Calculated properties

Task: estimate the DFT-r2SCAN result for vanadium impurity atoms dissolved in tantalum disilicide [P6222, hexagonal] (chemical potentials bounded by the elemental phases or spontaneous vacancy formation, competing compounds not considered) (remark: this method missed its lab check; this route is in doubt).
Answer: equilibrium activation energy for diffusion by the Ta vacancy mechanism, relative to its most stable site (Ta-rich limit) 9.04 eV and activation energy for Ta-vacancy-mediated diffusion at equilibrium under Si-rich conditions, referenced to the most stable site 7.66 eV

Q: What does optB86b-vdW on r²SCAN geometries give for antimony impurity atoms dissolved in ditantalum carbide [P-3m1, trigonal] (chemical potentials bounded by the elemental phases or spontaneous vacancy formation, competing compounds not considered) (remark: the same calculation in r2SCAN missed its lab check)?
A: The equilibrium activation energy for diffusion by the Ta vacancy mechanism, relative to its most stable site (Ta-rich limit) is 8.43 eV and the activation energy for Ta-vacancy-mediated diffusion at equilibrium under C-rich conditions, referenced to the most stable site is 7.43 eV.

Task: estimate the DFT-r2SCAN result for iridium impurity atoms dissolved in tantalum(IV) carbide [Fm-3m, cubic] (chemical potentials bounded by the elemental phases or spontaneous vacancy formation, competing compounds not considered) (remark: this method missed its lab check).
Answer: equilibrium activation energy for diffusion by the Ta vacancy mechanism, relative to its most stable site (Ta-rich limit) 6.91 eV, activation energy for C-vacancy-mediated diffusion at equilibrium under Ta-rich conditions, referenced to the most stable site 3.77 eV, activation energy for Ta-vacancy-mediated diffusion at equilibrium under C-rich conditions, referenced to the most stable site 6.28 eV and equilibrium activation energy for diffusion by the C vacancy mechanism, relative to its most stable site (C-rich limit) 5.66 eV

Q: What does RPBE on r²SCAN geometries give for yttrium impurity atoms dissolved in tantalum heminitride [P-31m, trigonal] (chemical potentials bounded by the elemental phases or spontaneous vacancy formation, competing compounds not considered) (remark: the same calculation in r2SCAN missed its lab check)?
A: The equilibrium activation energy for diffusion by the Ta vacancy mechanism, relative to its most stable site (Ta-rich limit) is 5.64 eV and the activation energy for Ta-vacancy-mediated diffusion at equilibrium under N-rich conditions, referenced to the most stable site is 4.47 eV.